Computed values

- Zn(C2H5)2* dissociation to Zn(C2H5)* + C2H5* on C2H5-precovered Ir(111) (4.8 C2H5 nm⁻²), 1.03 nm² cell: harmonic transition-state theory on rev-vdW-DF2 (remark: this method missed its lab check on clean surfaces' barriers; may be too fast, as any rise to the separated fragments isn't counted) log10(sr) at 300 °C, with sr the reactive sticking coefficient without blocking by the layer -1.2
- reaction HI* → H* + I* on Ru(0001) precovered with 1.3 hfac per nm², 1.59 nm² cell, hfac: hexafluoroacetylacetonate: harmonic transition-state theory on optB88-vdW//rev-vdW-DF2 (remark: the same calculation in rev-vdW-DF2 missed its lab check on clean surfaces' barriers; any barrier to entering the layer is left out; the saddle is mainly another motion than the bond's breaking) log10(sr) at 300 °C, with sr the reactive sticking coefficient without blocking by the layer 0.0
- reaction HCOOH* → HCO* + OH* on Rh(211) precovered with 1.7 hfac per nm², 1.78 nm² cell, hfac: hexafluoroacetylacetonate: harmonic transition-state theory on RPBE//rev-vdW-DF2 (remark: the layer has a lower arrangement that the search missed; the search may have missed a lower arrangement of the layer; any barrier to entering the layer is left out) log10(sr) at 300 °C, with sr the reactive sticking coefficient without blocking by the layer -10.1
- Mo((CH3)3CN)2(N(CH3)2)2* → Mo((CH3)3CN)2(CH3NCH2)(N(CH3)2)* + H* on Mo(321) at an B precoverage of 16.2 nm⁻², 1.67 nm² cell: harmonic transition-state theory on RPBE//rev-vdW-DF2 (remark: the barrier may be far too high, as the path may not begin at the reactant's lowest pose; only an estimate, as no saddle converged; may be too fast, as any rise to the separated fragments isn't counted) log10 of the reaction probability per gas-surface collision at 300 °C -19.0